Within MACE-MPA-0 (machine-learned potential), a (100) slab of BaScSn (P4/nmm, tetragonal) (slab thickness = 5.0 Å) is found to have a surface energy of 0.56 J/m².
A (010) slab of Ti₅In (Amm2, orthorhombic) (slab thickness = 7.3 Å) was studied in r2SCAN+D3(BJ), where its surface energy equals 2.17 J/m².
Within DFT-LDA, the (010) surface of CaBi2O4 (Fdd2) (11.9 Å film) is found to have a surface energy of 0.63 J/m².
The (010) surface of NiCu5Al4 (Cm) (8.1 Å film) was studied in GGA-PBEsol, where its surface energy equals 1.60 J/m².
Within r2SCAN+rVV10, the (001) surface of Sr2FeO3 (Immm) (12.4 Å film) is found to have a surface energy of 0.87 J/m².
A (110) slab of ZrNi₅Al₄ (P4/mmm, tetragonal) (slab thickness = 6.1 Å) was studied in DFT-LDA (remark: doubtful: it includes the strain energy of another functional's geometry), where its surface energy equals 2.05 J/m².
A (100) slab of Ti₂Au₃ (P4/nmm, tetragonal) (slab thickness = 6.7 Å) was studied in GGA-PBEsol, where its surface energy equals 2.07 J/m².
Within optB88-vdW, the (100) surface of PtZn3 (Pmmn) (6.5 Å film) (remark: doubtful: it includes the strain energy of another functional's geometry) is found to have a surface energy of 1.29 J/m².